First-principles data

compound & symmetry & system & method & electron affinity [eV] \\
\hline
CsZnInP2 (010) surface & C2/m & 8.3-Å-thick slab & DFT-r2SCAN & 2.88 \\
Sn3S4Se2 & C2/m & sheet, 1 layer & HSE06@PBE & 4.95 \\